Simulation summary

LiZn3 (No. 194) by r²SCAN → DOS near E_F (about ±0.4 eV) 0.230 states/eV per atom
AgAl(10-10) slab (No. 166), film 6.7 angstroms in thickness by GGA-PBEsol → surface energy per unit area 0.97 J/m2
Nb2MoN3 (No. 187), neutral vacancy on the Nb sublattice, relative to the pure elements, supercell of 24 atoms by DFT-LDA (remark: doubtful: it includes the strain energy of another functional's geometry) → energy of formation 3.21 eV
TiSiC2 (No. 186), neutral Si-on-C antisite (next to 3 Si and 1 Ti), supercell of 32 atoms by AM05 → calculated widest band gap in the vicinity of the Fermi level 0.277 eV, calculated HOMO-LUMO gap 0.277 eV
Cd2P3I (C2/c), (001) surface, 7.4 Å film by revPBE (remark: doubtful: it includes the strain energy of another functional's geometry) → surface energy per unit area 0.54 J/m2
B1 ScN by GGA-PBEsol → ΔH_f -2.35 eV/atom [experimental value: formation enthalpy = -284.5 kJ/mol (single crystal, 298 K)]
face-centered cubic Ag, substitutional Au, site fraction 1/27 by r²SCAN → a-axis length 4.108 Å, average distance from the impurity site to the 12 nearest atoms 2.909 Å, volumetric strain based on volume per atom 0.095 %
CsMn2P2 (I4/mmm), (101) surface, 3.7 Å film by GGA-PBE (remark: doubtful) → DOS near E_F (about ±0.2 eV) 0.291 states/eV per atom, spin polarization ratio near the Fermi energy -37.34 %